We ran PET-OMat-S (machine-learned potential) on Ge$_{2}$SSe [Cc] (remark: doubtful: it includes the strain energy of another functional's geometry) and found that its formation energy per atom is -0.24 eV per atom.
We ran rVV10 on ZnPbO$_{2}$ [P4mm] and found that its formation energy per atom is -1.17 eV per atom.
When Zn$_{3}$Cu$_{3}$OS$_{5}$ [P3m1] is calculated with r2SCAN+D3(BJ) (remark: doubtful: it includes the strain energy of another functional's geometry), the formation energy per atom is -0.48 eV per atom.
When PtFeMn [I4mm] is calculated with r2SCAN meta-GGA (remark: doubtful: it includes the strain energy of another functional's geometry), the formation energy per atom is -0.20 eV per atom.
We ran DFT (PBEsol) on Ni$_{3}$PtFe$_{4}$ [Cmmm] (remark: doubtful: it includes the strain energy of another functional's geometry) and found that its formation energy per atom is -0.07 eV per atom.
Experiment gives HgMn (Pm-3m) a formation enthalpy of -1 kcal/mol. We ran PW91 on CsCl-type HgMn [Pm-3m] (remark: doubtful: it includes the strain energy of another functional's geometry) and found that its formation energy per atom is -0.02 eV per atom.
When GaB$_{2}$N$_{2}$Sb [P3m1] is calculated with PET-OMat-S (machine-learned potential), the formation energy per atom is 0.32 eV per atom.
As measured, GaCuTe2 (I-42d) has a formation enthalpy of -168.2 kJ/mol. We ran r2SCAN meta-GGA on GaCuTe$_{2}$ [C2/m] and found that its formation energy per atom is -0.11 eV per atom.